Simulation summary

Ta3NbO10 (Amm2, No. 38), (001) in-plane biaxial strain of -0.8%
functional: SevenNet-l3i5 (machine-learned potential)
strain-induced change in total energy: 1.165 meV per atom
average in-plane normal stress (+ tensile, − compressive): -1.306 GPa

Ti3AlC2 MAX phase, +1% uniaxial deformation along [11-20]
functional: PET-MAD-S 1.6 (machine-learned potential)
strain-induced change in total energy: 1.127 meV per atom
tension-positive uniaxial stress: 2.847 GPa

CuAlAsI, sheet, +1.2% biaxial strain in its plane
functional: PET-OMat-S (machine-learned potential)
strain-induced change in total energy: 1.810 meV per atom
average in-plane stress σ2D (+ tensile, − compressive): 0.678 N/m

berthierite (FeSb2S4) (Pnma, No. 62), -0.8% uniaxial deformation along [100]
functional: PET-OMat-S (machine-learned potential)
strain-induced change in total energy: 0.201 meV per atom
tension-positive uniaxial stress: -0.405 GPa

Si3CGe2 (Cm), +2% biaxial strain in the (010) plane
functional: PBEsol
remark: doubtful
strain-induced change in total energy: 7.845 meV per atom

Na2Zn3Te4 (P-43m), +1% biaxial strain in the (111) plane
functional: MACE-MPA-0 (machine-learned potential)
strain-induced change in total energy: 0.808 meV per atom
average in-plane normal stress (+ tensile, − compressive): 0.400 GPa

Lu2Si2O7 (Fd-3m, No. 227), -0.5% uniaxial deformation along [110]
functional: r2SCAN
strain-induced change in total energy: 0.377 meV per atom
tension-positive uniaxial stress: -1.945 GPa

SiC4 (R3m, No. 160), (0001) in-plane biaxial strain of -2%
functional: GFN1-xTB (tight binding)
strain-induced change in total energy: 14.70 meV per atom
average in-plane normal stress (+ tensile, − compressive): -16.01 GPa

In2Ga3As5 (Imm2, No. 44), (001) in-plane biaxial strain of -1.6%
functional: LDA
strain-induced change in total energy: 4.055 meV per atom
average in-plane normal stress (+ tensile, − compressive): -1.710 GPa

3C-SiC, (110) in-plane biaxial strain of -1.5%
functional: Vashishta (force field)
strain-induced change in total energy: 6.627 meV per atom
average in-plane normal stress (+ tensile, − compressive): -6.916 GPa

GaAlP2 (R3m, No. 160), applied [0001]–[1-100] shear of +3.6%
functional: PET-OMat-S (machine-learned potential)
strain-induced change in total energy: 3.242 meV per atom
τ: 1.346 GPa

B2 MgAg (Pm-3m, No. 221), (001) biaxial strain, ε∥ = +3%, ε⊥ = 0
functional: PET-OMAD-S (machine-learned potential)
strain-induced change in total energy: 12.74 meV per atom
average in-plane normal stress (+ tensile, − compressive): 3.597 GPa